DFT results

* ordered MnPd2Si0.5Ge0.5 [Amm2], FM: DFT (PBEsol) net magnetic moment μ 1.02 μ_B/atom
* Bi4O12ScY3 [Pm]: rev-vdW-DF2 orientationally averaged effective hole mass (harmonic average) 1.406 m_e
* WIr8 [I4/mmm]: PET-OMat-S (machine-learned potential) stiffness matrix element C44 251.6 GPa, VRH Poisson's ratio 0.242, polycrystalline longitudinal sound velocity 5.250 km s⁻¹, polycrystalline shear wave velocity 3.064 km s⁻¹, θD from the mean sound velocity 413.2 K
* AuLaO2 [Pnnm], +1.5% (010) biaxial strain: r2SCAN meta-GGA mean atomic volume 17.4 A^3/atom